Computed values

[ωB97M-V/SMD//B3LYP-D4] aqueous oxidation of the Ge-Ge bond of GeH2(GeH3)-GeH3 (a cluster model of germanium) by H2O2 with HCl, 3 further explicit waters, etchant at 1 mol/L, its parts already together, one-step oxidation (remark: this method missed its lab check; probably too high, as this functional overestimates saddles with a long O-O bond): Gibbs energy of the transition state relative to the separated reactants (2 Ge-O bonds form, Ge-Ge breaks, O-O breaks and H transfer, 25 °C) = 155.0 kJ/mol
[optB88-vdW//r2SCAN+rVV10] Ru (0001), bare, reaction Ru(tmm)(CO)3 → C7H5O3Ru* + H* (by C-H scission; Ru(tmm)(CO)3 = tricarbonyl(trimethylenemethane)ruthenium) at a full inhibitor layer of pyridine (bound by pyridine → pyridine*; 2.5 per nm²), 1.57 nm² cell (remark: not checked against measurements; an unconfirmed saddle; the inhibitors move aside, over an unknown barrier): transition-state level, with the zero of energy at the separated reactants = 0.59 eV, activation energy Ea referenced to the adsorbed state = 1.33 eV, ΔETS, inhibited minus uninhibited surface, each at its best site = 3.31 eV
[PBEsol at r2SCAN's lattice] magnesium oxide (MgO), H–B defect pair (H_i–B_Mg), charge 0, C3v symmetry, local vibrational mode: the highest of 4, mainly a stretch of B-H: harmonic wavenumber ν̃ = 2916 cm⁻¹
[rev-vdW-DF2] the reaction C2H6* → 2 CH3* on Al-terminated γ-TiAl(110) (remark: not checked against measurements): reaction energy with each species adsorbed separately = 0.66 eV
[LAK on r2SCAN geometries] amorphous InGaZnO4, O atom (of a hydroxyl; neighbours Ga at 1.88 Å (which has 4 O), Ga at 2.06 Å (6 O), In at 2.57 Å (6 O); H at 1.015 Å; 1.01 Å from the defect) at interstitial H (charge -1; as a hydroxyl; nearest metals Ga at 2.4 Å, Ga at 2.5 Å, Ga at 2.7 Å, In at 2.8 Å and Ga at 2.9 Å) (remark: such values missed their lab check; a learned potential made the glass; it may ionize in a larger cell; metals trap two of the electrons, and in HSE06 such forms are almost never as stable as charge +1): electric quadrupole coupling constant C_Q of the O-17 nucleus = 4.57 MHz, EFG tensor asymmetry = 0.72
[RPBE//r2SCAN+rVV10] β-ZrF4 (-111) surface, ligand transfer F* + Sn(acac)2 → acac* + SnF(acac), which hands acac to a top Zr atom (originally bonded to 6 F), 1.80 nm² cell (remark: r2SCAN+rVV10 missed its lab check on barriers; a lower path may exist; no saddle was found): effective barrier including desorption, defined as the largest rise from any state to a later state = 0.00 eV
[ωB97X-D3(BJ)] gaseous HfH2F, name: fluorodihydridohafnium (remark: a structure keeps a stray imaginary mode): zero-point energy EZP = 0.305 eV
[HSE06-D3(BJ)//r2SCAN+rVV10] clean Ge-terminated Si(001)-(2×1), reaction Sn (second layer) + Ge (top layer) → Sn (top layer) + Ge (second layer) (direct exchange between the top two layers; the two bonded atoms swap places directly, with no adatom or vacancy to help), 2.36 nm² cell (remark: not checked against measurements; a bare dimer is flat rather than buckled in some state): Ea = 1.28 eV, backward reaction barrier = 1.51 eV, energetic span of the reaction path (largest rise from any state to a later one) = 1.28 eV
[r2SCAN+rVV10] boron- and gadolinium-codoped wurtzite AlN, with 12.5% and 12.5% of cation sites occupied, respectively, stress-free, one quasi-random Al36B6Gd6N48 cell: mean Z* of N normal to the c axis = -2.65 e, average Born effective charge of N, ∥ c = -2.77 e
[RPBE//r2SCAN+rVV10] clean Si0.5Ge0.5(001)-(2×1) strained to Si (−2.0%), reaction SiH4(g) → SiH3* + H* (dissociative adsorption) at the two atoms of one dimer (bare Si and bare Si), 2.36 nm² cell (remark: r2SCAN+rVV10 missed its lab check on barriers; one random arrangement of the alloy): Ea (relative to the adsorbed state) = 0.27 eV, ΔE‡ measured from the infinitely separated reactants = 0.42 eV, backward reaction barrier = 1.98 eV, energetic span of the reaction path (largest rise from any state to a later one) = 0.42 eV
[rev-vdW-DF2] bare monoclinic HfO2(001) substrate, ordered monolayer of the thiol C11H24OS (R-SH → RS* + H*, R = 11-hydroxyundecyl, H* on a surface anion), 2.53 molecules per nm², 2 per cell (remark: this kind of calculation missed its lab check; includes a rearrangement of the surface): film thickness from the topmost atom of the uncoated substrate to the topmost atom of the monolayer, ignoring hydrogen = 7.9 Å
[harmonic transition-state theory on optB88-vdW//rev-vdW-DF2] reaction AlH(CH3)2F* + RhF5* → Rh(CH3)F5* + AlH(CH3)F* on the Al/Rh-terminated RhAl(110) surface (remark: the same calculation in rev-vdW-DF2 missed its lab check on barriers; only an estimate, as no saddle converged): log10 of the reverse rate constant in s⁻¹ at 300 °C, per site at unit coverages = 11.8
[PBEsol] Si(110) surface with all other sites capped by H, band of the bend of SiH bonded to Si (mixed with the bend of SiH bonded to three Si; one mode per cell) at the reacting site after the step SiH2CH3* → SiH* + CH4(g) (at two bonded surface atoms (Si-SiH2CH3 and Si-H)), 1.3 nm² cell (remark: not checked against measurements; the product may have lower forms): infrared band strength per cell for out-of-plane polarisation = 0.0 km/mol
[transition-state theory on HSE06-D3(BJ)//r2SCAN+rVV10] methylated a-SiO2 slab modeling SiOCH, bearing 2.8 Si-CH3 groups and 1.4 OH groups per nm², reaction [C4H12NSi]* + Ru(chd)(CO)3 → [C4H12NSi]Ru(chd)(CO)2* + CO (Ru(chd)(CO)3 = tricarbonyl(1,3-cyclohexadiene)ruthenium) at a full inhibitor layer of bis(dimethylamino)dimethylsilane (bound by SiMe2(NMe2)2 + H* → SiC4H12N* + C2H7N; 0.7 per nm²), 1.45 nm² cell, gas at 10 Pa (remark: not checked against measurements; an unconfirmed saddle; one patch of a glass that a learned potential made; the slab may have a lower form; with estimated vibrations): log₁₀ of the net reaction rate per surface site (s⁻¹) at 150 °C, side reactions ignored = -17.3, log₁₀ of the net reaction rate per surface site (s⁻¹) at 250 °C, side reactions ignored = -14.3, log₁₀ of the net reaction rate per surface site (s⁻¹) at 350 °C, side reactions ignored = -12.2
[LAK] YRu2Si2 (I4/mmm), r2SCAN structure: ρ₀λ product along a (constant mean free path approximation) = 15.7 ×10⁻¹⁶ Ω m², ρλ along the c axis at constant λ = 9.91 ×10⁻¹⁶ Ω m², resistivity times electron mean free path (same λ for all states, from the directional mean of the conductivity) = 13.1 ×10⁻¹⁶ Ω m²
[ωB97M-V/C-PCM//B3LYP-D4] aqueous oxidation of the Si-H bond of Si(OSiH3)(SiH3)2-H (a cluster model of silicon's native oxide) by HO2⁻, 3 further explicit waters, etchant at 1 mol/L, multistep oxidation (remark: this method missed its lab check; probably too high, as this functional overestimates saddles with a long O-O bond): Gibbs free energy of activation ΔG‡ at 25 °C for the greatest climb from the reactants or any previously reached minimum = 59.4 kJ/mol, log10(k_Eyring/s⁻¹) per bond at 25 °C with 1 mol/L etchant = 2.4
[r2SCAN+rVV10] a free-standing (101) film of 6 cation layers cut from tetragonal (P42/nmc) HfO2, indexed on a 3.6 × 3.6 × 5.2 Å cell, bare, doped with 1 Ta for Hf and 1 N for O per 45 Å² cell, dopants in the second cation layer (remark: this method missed its lab check; includes the doped film's leaving its phase; the doped film is only metastable with the dopants in the middle): segregation energy from the film's middle (negative if favorable) = -0.989 eV per Ta
[ωB97X-D3(BJ)] gaseous LaCl⁺, doublet, cation of: lanthanum monochloride: zero-point energy EZP = 0.024 eV, ω_harm = 392 cm⁻¹
[r2SCAN+rVV10] substrate-free film of 8 cation layers cut parallel to (11-20) from a wurtzite-type AlN crystal (P63mc), bare (remark: not checked against measurements): polar displacement at the film center normalized to the bulk value (along the bulk polar direction) = 101 %, absolute in-plane polar displacement of the cations with respect to the anions at mid-film = 0.596 Å, abs. OOP polar displacement, cations vs. anions, film center = 0.000 Å
[rev-vdW-DF2//r2SCAN+rVV10] fluorinated monoclinic ZrO2(-111), with 18.0 F per nm², reaction Zr(C2H5)* + 3 F* → Zr vacancy + ZrF3(C2H5)(g) at a top Zr atom (originally bonded to already come out onto the surface, 6.4 Å from its site, and has 6 F), in a rebuilt form of the surface, 1.33 nm² cell (remark: not checked against measurements; includes a rearrangement of the surface; the surface has many rebuilt forms, and lower ones may exist; the surface is metastable, as it has a lower form): desorption energy of the etching product = 1.72 eV
[detailed balance with unit sticking on r2SCAN+rVV10//rev-vdW-DF2] SiF2I2/Mo5Si3(110) (Si-terminated) (remark: the same calculation in rev-vdW-DF2 missed its lab check on binding energies): log₁₀ of the desorption rate coefficient in s⁻¹ at 200 °C = 11.3, log₁₀ of the desorption rate coefficient in s⁻¹ at 300 °C = 12.2, log₁₀ of the desorption rate coefficient in s⁻¹ at 400 °C = 12.8
[r2SCAN+rVV10] individual Cu adatom on a one-atom-thick Rh overlayer lattice-matched to its Cu(111) substrate (remark: not checked against measurements; the slab's magnetism may be an artefact; the added element's arrangement is assumed): adatom migration barrier for hopping in the most favorable direction = 0.062 eV
[r2SCAN+rVV10] carbon-doped oxide (SiCOH) with two CH3 for every three Si (amorphous Si27C18O45H54 model), reaction Si-CH3 + H2 → Si-H + CH4 of one molecule with one Si-CH3 bond, at one 1.84 Å bond picked for a low transition state, with the attacked Si bonded to 3 O and 1 C, and the leaving C to 3 H and 1 Si at angles of 110°, 111° and 112° to the bond (remark: barely checked against measurements; the glass is a bond-switching model; other bonds change too; probably about 0.2 eV too low, to judge by coupled cluster on molecules): ETS (vs. free gas + empty glass) = 2.89 eV, activation energy Ea from the lowest-energy pre-reaction state at the bond = 3.00 eV
[optB88-vdW//r2SCAN+rVV10] amorphous MoO3, OH coverage 4.1 nm⁻² (native MoOx model), tetrakis(dimethylamido)hafnium adsorbed, 1.46 nm² cell (remark: not checked against measurements; an electron probably moves on adsorption; one patch of a glass that a learned potential made): energy of molecular adsorption, with negative values meaning bound = -2.25 eV
[ωB97M-V//ωB97X-D3(BJ)] TiF4⁻ + CO⁺ ion-pair channel of gas-phase TiF4(CO) under electron impact (remark: not checked against measurements): thermochemical onset at 0 K = 12.58 eV
[r2SCAN] wurtzite AlN with B on 16.7% of the cation sites, (0001) film at +2% biaxial strain, one quasi-random Al40B8N48 cell (remark: not checked against measurements): a-axis lattice parameter = 3.082 Å, unit-cell edge c = 4.790 Å
[G0W0 from r2SCAN + r2SCAN relaxation energies] orthorhombic tantalum(V) nitride, Ru interstitial (Ru_i) (remark: a lower state may be missing; less sure for a partly filled d or f shell; a charge may not be stable; an unsure finite-size correction; not converged with the cell's size; not checked against measurements): (+6/+5) level relative to the valence band maximum = -0.17 eV, (+5/+4) level relative to the valence band maximum = 0.04 eV
[r2SCAN + Boltzmann transport with a constant mean free path] HfP2 (Pnma), r2SCAN structure, axes b < a < c (remark: this method missed its lab check; the mean Hall coefficient's sign depends on the scattering that is assumed; the bands' parts of the mean Hall coefficient nearly cancel, so unequal scattering could change even its sign; so anisotropic that a polycrystal's value can lie far from the mean): low-field Hall coefficient R0 for H ∥ a at T = 295 K = 35.5 ×10⁻¹⁰ m³/C, ordinary RH at 295 K (H ∥ b, low-field limit, negative if electron-like) = -43.0 ×10⁻¹⁰ m³/C, low-field ordinary Hall coefficient RH at 295 K for B ∥ c = 2.35 ×10⁻¹⁰ m³/C, ordinary RH at 295 K (low-field limit, directional average, negative if electron-like) = -1.73 ×10⁻¹⁰ m³/C
[PBEsol] aluminum (Al), substitutional Cu impurity (Cu_Al) (remark: this method missed its lab check): one third of the trace of the isotropic elastic dipole tensor, Tr(P)/3 (positive if the defect expands the lattice) = -3.4 eV
[ωB97M-V//ωB97X-D3(BJ)] gas-phase dissociative electron attachment e⁻ + ZrMe → Zr⁻ + CH3 (remark: not checked against measurements; a ground state's spin is unsure; an atom's spin-orbit lowering may be too small): thermochemical onset at 0 K = 2.31 eV
[B2GP-PLYP-D3(BJ)//ωB97X-D3(BJ)] gas-phase ion-pair formation e⁻ + ZnMePh → ZnPh⁺ + CH3⁻ + e⁻ (remark: not checked against measurements): thermochemical onset at 0 K = 10.18 eV
[r2SCAN] cubic tantalum carbide (TaC) (No. 225), interstitial Cu (Cu_i) diffusion: net atomic charge of Cu from Bader analysis, lowest-energy state = 0.15 e, μ(Cu) in the lowest-energy state = 0.0 μB, ground-state relaxation volume = 16.0 Å³, minimum Cu-C distance in the ground state = 1.96 Å, minimum Cu-Ta distance in the ground state = 2.29 Å